Calculated properties

HgZn7S6Te2 (#156) was studied in TPSSh, where its calculated band-gap energy equals 0.80 eV. Ba4FeCuO6 (#12) was studied in r²SCAN+rVV10, where its formation energy per atom equals -2.41 eV/atom. CsRb3K2Tl2Te4 (#6) was studied in HSE, where its mean distance d_avg of the 3 nearest atoms from the K site equals 3.541 Å. Within DD-RSH-CAM, Sn2CN4 (#41) (+2.4% axial strain in the [001] direction) is found to have a calculated band-gap energy of 3.76 eV. In3Sc2Au2Zn (P-4m2) was studied in optB86b-vdW (remark: doubtful: it includes the strain energy of another functional's geometry), where its formation energy per atom equals -0.42 eV/atom. ordered HgBr1.5I0.5 (#8) (under 1 GPa pressure) was studied in HSE06+D3, where its cell volume per atom equals 33.2 A^3/atom. Sc2MoAl3 (#166) was studied in GGA-PBEsol, where its elastic constant C33 equals 229.1 GPa, its elastic constant C44 equals 77.80 GPa, its Drude ħω_p (rms average over x, y and z) equals 3.609 eV, its intraband plasma frequency ωp (E ∥ ab) equals 3.595 eV, its unscreened plasma frequency along c equals 3.636 eV and its directionally averaged resistivity–mean free path product equals 13.12 10⁻¹⁶ Ω m². Within WC, WMoSn (#139) (+0.5% equibiaxial strain in (001)) is found to have a DOS within ~0.2 eV of EF of 0.360 states/eV per atom. half-Heusler GdPdSb was studied in HSE, where its maximum atom-resolved spin moment equals 7.041 Bohr magnetons. SrEuPt2Ge6 (Amm2) was studied in PET-OMat-S (machine-learned potential), where its formation energy per atom equals -0.64 eV/atom. Within SevenNet-l3i5 (machine-learned potential), Mn2GeS4 (#121) (fixed Mn2GeSe4 cell) (remark: doubtful: it relaxed to a cell whose proportions differ from the given one's by over 8%) is found to have a lowest ω_opt(Γ) (< 0 if imaginary) of 91.91 cm-1. Within r²SCAN, GdCo2IrPt2 (#74) (remark: doubtful) is found to have a maximum phonon frequency at Γ (simulation cell) of 244.1 cm-1 and an energy relative to the composition-weighted average of GdIr3Pt2 and GdCo3Pt2 in their P6/mmm forms of 1.740 meV/atom. TiCr2 (#227) (+3.38% shear deformation between [001] and [110]) was studied in r²SCAN, where its DOS within ~0.2 eV of EF equals 0.487 states/eV per atom, its strain energy per atom equals 4.123 meV/atom and its τ equals 2.913 GPa. Au2Cu3 (#139) (under 3 GPa pressure) was studied in r²SCAN, where its cell volume per atom equals 13.7 A^3/atom. Fe2BiSbO8 (Immm) (+2.4% uniaxial strain along [100], other dimensions held) was studied in BLYP, where its calculated band-gap energy equals 0.00 eV. BaPtS6 (#2) was studied in r²SCAN (remark: doubtful), where its directionally averaged hole effective mass (harmonic mean) equals 1.149 m0. Within PET-OMat-S (machine-learned potential), CdSn3Se4 (#123) is found to have a cell volume per atom of 26.8 A^3/atom. Within GGA-PBEsol, MgIn2Se3S (#1) is found to have a ⟨ε∞⟩ of 6.673 and a directionally averaged long-wavelength refractive index of 2.583. beta-molybdenum disilicide (-1.2% equibiaxial strain in (10-10)) was studied in B1WC, where its calculated direct band gap equals 1.218 eV. Sc3PtZn2 (#164) was studied in r²SCAN, where its bulk resistivity at room temperature equals 41.7 micro-ohm cm. Si3N (#182) was studied in RPA@r²SCAN, where its formation energy per atom equals 0.92 eV/atom. Within r²SCANh, silver(I) nitrate (#167) (+4.5% shear deformation between [0001] and [11-20]) is found to have a calculated direct band gap of 3.041 eV. KRhO2 (#227) was studied in DD-r²SCANH, where its calculated direct band gap equals 3.088 eV. Within GGA-PBEsol, Ba2Cd3AuGe4 (#21) is found to have a Debye temperature ΘD from the average sound velocity of 230.3 K. Within optPBE-vdW, RuPt3 (I4/mmm) is found to have a calculated band-gap energy of 0.00 eV. Co3NiV2Si6 (#42) was studied in PET-OMat-S (machine-learned potential), where its speed of sound (shear waves, polycrystal) equals 3.645 km/s and its Debye temperature ΘD from the average sound velocity equals 514.1 K. Within r²SCAN, Ni5AuSn6 (R-3) (-2.25% biaxial strain in the (0001) plane, other dimensions held) (remark: without LO-TO splitting) is found to have a highest optical phonon frequency at Γ of 267 cm-1. Within HSE, Pb2In2O5 (#123) is found to have a lowest ω_opt(Γ) (< 0 if imaginary) of -164.2 cm-1. Within r²SCAN, TiIrCo2 (P4/mmm) is found to have a DOS within ~0.2 eV of EF of 0.919 states/eV per atom, an avg. Fermi velocity vF of 3.291 10⁵ m/s, a Drude ħω_p (rms average over x, y and z) of 5.049 eV, an intraband plasma frequency ωp (E ∥ ab) of 4.770 eV, an unscreened plasma frequency along c of 5.566 eV and a directionally averaged resistivity–mean free path product of 7.801 10⁻¹⁶ Ω m². BaAgSn3 (#107) (fixed BaCuSn3 cell) was studied in AM05, where its DOS within ~0.2 eV of EF equals 0.235 states/eV per atom. Within HSE03, ε-tetramanganese nitride (under 3 GPa pressure) is found to have a calculated band-gap energy of 0.00 eV. MgScTi (#107) was studied in HSE, where its formation energy per atom equals 0.04 eV/atom.